Computed values

1. reaction Ru(C2H4)Cp(CO)2* → RuCp(CO)2* + C2H4* on Ru(10-11): optB88-vdW//rev-vdW-DF2 (remark: this method puts whole depositions too far uphill; a ligand is bound by another atom than usual) reaction energy (each species adsorbed separately) 0.08 eV